First-principles data

Q: What does r²SCAN+rVV10 give for RuCp2 adsorbed on amorphous SiO2 with 4.1 OH per nm² (not dissociated, surface concentration 0.69E14 cm-2) (remark: this method missed its lab check; one small patch, and a learned potential made the glass; the surface is metastable, as it has a lower form)?
A: The ΔE_ads (negative means binding) is -1.01 eV.

Q: What does HSE06-D3//r²SCAN+rVV10 give for WCp2H2 adsorbed on hydroxylated α-Al2O3(0001), with 15.3 bridging OH per nm² (not dissociated, surface concentration 0.73E14 cm-2) (remark: not checked against measurements)?
A: The ΔE_ads (negative means binding) is -1.14 eV.

Q: What does r²SCAN+rVV10 give for SiH3(NEt2) adsorbed on bare monoclinic HfO2(-111) (coverage 0.76 per nm², intact) (remark: not checked against measurements)?
A: The ΔE_ads (negative means binding) is -1.90 eV.

Q: What does r²SCAN+rVV10//rev-vdW-DF2 give for atomic F adsorbed on Mo(110) precovered with 10.7 O per nm² (1.12 nm² cell) (remark: the same calculation in rev-vdW-DF2 missed its lab check on clean surfaces; the layer has a lower arrangement that the search missed)?
A: The binding energy to the surface (negative if bound) is -5.02 eV and the change in adsorption energy relative to the clean surface (positive = weaker binding) is 0.12 eV.

Q: What does RPBE-D3//r²SCAN+rVV10 give for H2O adsorbed on β-Si3N4(10-10) with 4.5 NH2 and 4.5 NH per nm² (coverage 0.76 per nm², intact) (remark: not checked against measurements)?
A: The ΔE_ads (negative means binding) is -0.55 eV.

Q: What does RPBE-D3//r²SCAN+rVV10 give for hexafluorobutadiene adsorbed on Si(100)-(2×1), with one H on each dimer atom (not dissociated, surface concentration 0.85E14 cm-2) (remark: not checked against measurements; at best metastable, as a reacted form is lower in r2SCAN+rVV10)?
A: The ΔE_ads (negative means binding) is -0.20 eV.

Q: What does vdW-DF2 give for TaF5/H(1 ML, fcc)/Ru(0001) (not dissociated, surface concentration 0.99E14 cm-2) (remark: not checked against measurements; counts from the monomer, though the vapour can be largely dimers)?
A: The ΔE_ads (negative means binding) is -0.29 eV.

Q: What does rev-vdW-DF2 give for Cu(hfac)2 adsorbed on Cu(111) (hfac: hexafluoroacetylacetonate) (remark: this method missed its lab check)?
A: The binding energy to the surface (negative if bound) is -1.65 eV and the reaction energy of formation from solid copper and the gases H2O, CH4, HF and H2 is 18.89 eV.

Q: What does rev-vdW-DF2//r²SCAN+rVV10 give for HfCp(NMe2)3 adsorbed on bare β-Ga2O3(010) (not dissociated, surface concentration 0.73E14 cm-2) (remark: not checked against measurements; partly dissociated, with a bond stretched by over 18%; the surface is metastable, as it has a lower form; a bond of the surface opens)?
A: The ΔE_ads (negative means binding) is -3.44 eV.

Task: estimate the HSE06-D3//r²SCAN+rVV10 result for AlMe3 adsorbed on AlN(10-10), with one NH2 on each top Al and one H on each top N (not dissociated, surface concentration 1.08E14 cm-2) (remark: not checked against measurements; counts from the monomer, though the vapour can be largely dimers).
Answer: ΔE_ads (negative means binding) -1.53 eV

Q: What does RPBE-D3//r²SCAN+rVV10 give for W(NtBu)2(NMe2)2 adsorbed on bare anatase TiO2(101) (coverage 0.52 per nm², intact) (remark: not checked against measurements)?
A: The ΔE_ads (negative means binding) is -1.79 eV.